crystal, symmetry, case, method, result
Ge3 Si11, R3m, -, GGA-PBEsol, lattice constant a 3.882 Å; lattice constant c 66.52 Å
L12 AuCu3, Pm-3m, "Hg replacing Au, substituted fraction x = 1/8", GGA-PBE, lattice constant a 3.795 Å; mean distance from the doped site to its 12 nearest neighbours 2.712 Å; change in volume per atom 0.846 %
In2Ga4SeS5, -, "Ge substituting for Ga (site 1 of 4) in a sheet, 1 in 12", GGA-PBE, lattice constant a 3.779 Å; lattice constant b 19.62 Å; height between the outermost atoms 5.250 Å; mean distance from the doped site to its 4 nearest neighbours 2.552 Å; change in area per atom 1.127 %
Ge3 Sn1, P63mc, -, r2SCAN meta-GGA, lattice constant a 4.171 Å; lattice constant c 13.70 Å
Al1 In1 Sb2, R3m, "Ge replacing Al, +0.75% equibiaxial strain in (0001) ∥ cubic {111}, replacing 1 in every 7", GGA-PBEsol, lattice constant a 4.518 Å; lattice constant c 21.90 Å; mean distance from the doped site to its 4 nearest neighbours 2.762 Å; change in volume per atom 0.152 %
Sc3InN4, R-3m, -, GGA-PBEsol, lattice constant a 3.202 Å; lattice constant c 31.04 Å
silica, Pna21, -, GGA-PBE, lattice constant a 5.134 Å; lattice constant b 7.114 Å; lattice constant c 5.084 Å
Al2 B2 Ga1 N5, Cm, "Mg replacing Al (site 1 of 2), 12.5% Mg doping", GGA-PBEsol, lattice constant a 15.05 Å; lattice constant b 2.860 Å; lattice constant c 4.215 Å; mean distance from the doped site to its 4 nearest neighbours 1.986 Å; change in volume per atom 0.848 %